Computed values

At the LAK on r2SCAN geometries level, an In atom (bonded to 5 O and 1 H; to 6 O without the defect; 2.06 Å from the defect) at an O vacancy holding one H (charge +1; as H on metal; the missing O was bonded to 2 In and 1 Zn; nearest metals In at 2.1 Å, In at 2.1 Å, Zn at 2.2 Å, In at 3.2 Å and Zn at 3.2 Å) in amorphous In-Ga-Zn oxide (In:Ga:Zn = 5:1:3) (remark: such values missed their lab check, which had only other elements; a learned potential made the glass) shows an indium-115 quadrupolar coupling C_Q of -135 MHz.
At the r2SCAN with semicore states level, an In atom (bonded to 5 O at 2.01 to 2.35 Å) in InGaZnO4 (amorphous, quench rate = 3 K/ps) (defect-free, melt-quenched sample 7) (remark: such values missed their lab check, which had only other elements; a learned potential made the glass) shows an indium-115 quadrupolar coupling C_Q of -356 MHz.